Calculated properties

Compound, Symmetry, System, Method, Result
Cd₂MgSe₃, No. 8, "neutral cadmium interstitial, 24-atom cell, from the pure elements", r²SCAN+rVV10, E_form 2.82 eV
Sc₈P₃Te₃S, No. 166, -, DFT-r2SCAN, D(E) averaged from about 0.4 eV below to about 0.4 eV above E_F 0.495 states/eV per atom